DFT results

Q: What does DFT (r2SCAN) give for substitutional Au on the Pt site (AuPt) in rhombohedral Ca2RhPt3 (space group R-3m) (1 out of 12)?
A: The a-axis lattice constant is 5.403 angstrom, the unit-cell edge length c is 13.16 angstrom, the doped-site bond distance d_avg, averaged over the 6 nearest neighbours is 2.727 angstrom and the relative change in mean atomic volume is 0.775 %.

Q: What does DFT-PBEsol give for a neutral Zr-on-Pd antisite (ZrPd) (next to 8 Pd and 4 Zr) in tetragonal ZrPd6Bi (space group P4/mmm) (periodic cell with 32 atoms)?
A: The DOS within ~0.4 eV of E_F is 0.571 states/eV per atom.

Task: estimate the DFT-PBEsol result for the (110) surface of NbMo3 (space group Fm-3m) (8.9 Å film) (remark: doubtful).
Answer: DOS within ~0.2 eV of E_F 0.760 states/eV per atom

Task: estimate the hybrid DFT (HSE06) result for cubic Cs2GeBr6 (space group Fm-3m).
Answer: atomic volume 36.9 Å3/atom

Task: estimate the hybrid DFT (HSE06) result for the (10-10) surface of trigonal TaTi2C3 (space group P-3m1) (film 10.7 angstroms in thickness) (remark: doubtful: it includes the strain energy of another functional's geometry).
Answer: specific surface energy 4.03 J m⁻²

Q: What does DFT (LDA) give for monoclinic CaBiS2Cl (space group C2/m)?
A: The computed max. energy gap near E_F is 1.831 eV and the computed energy gap between occupied and unoccupied states is 1.831 eV.

Task: estimate the PET-OMat-S (machine-learned potential) result for substitutional Al on the In site (AlIn) (next to 3 Co and 3 Cu) in trigonal CoCuIn3 (space group P3m1) (1 out of 18).
Answer: ΔE_sub -0.60 eV

Q: What does PET-OMat-S (machine-learned potential) give for hexagonal Nb4AuAlC2 (space group P-6m2) (remark: without LO-TO splitting)?
A: The highest optical phonon frequency at Γ is 637 cm⁻¹.

Q: What does hybrid DFT (HSE06) give for the (100) surface of monoclinic ScZr2Au6 (space group C2/m) (film 4.3 angstroms in thickness)?
A: The DOS within ~0.2 eV of E_F is 0.542 states/eV per atom.

Task: estimate the DFT (r2SCAN) result for a (010) film of Cu2SnS3 (about 11 Å thick (on the ordered crystal's own axes)).
Answer: CBM depth below vacuum 4.63 eV

Q: What does r²SCAN+rVV10 give for substitutional Ge on the S site (GeS) in 2H-tungsten disulphide (space group P6_3/mmc) (1 out of 16)?
A: The ΔE_sub is 3.96 eV.

Q: What does HISS give for the (11-20) surface of rhombohedral Hg2Zn3Se2Te3 (space group R3m) (film 8.6 angstroms in thickness)?
A: The computed energy band gap is 2.10 eV.

Task: estimate the PET-OMat-S (machine-learned potential) result for the (010) surface of orthorhombic chromium diarsenide (CrAs2) (space group Cmc2_1) (film 11.3 angstroms in thickness).
Answer: specific surface energy 0.70 J m⁻²

Task: estimate the DFT (r2SCAN) result for substitutional Hg on the In site (HgIn) in rhombohedral Ag5In (space group R3m) (1 out of 4).
Answer: a-axis lattice constant 2.987 angstrom, unit-cell edge length c 42.53 angstrom, doped-site bond distance d_avg, averaged over the 12 nearest neighbours 3.003 angstrom and relative change in mean atomic volume -0.376 %

Task: estimate the DFT (r2SCAN) result for the (10-10) surface of FeCo4Pt (space group P6/mmm) (10.4 Å film).
Answer: work function Φ 4.33 eV

Task: estimate the AM05 result for substitutional Hg on the Al site (HgAl) in CaTi2O4-type magnesium aluminum oxide (1 out of 12).
Answer: total magnetization of the cell 0.999 μB and highest spin moment of any atom 0.224 μB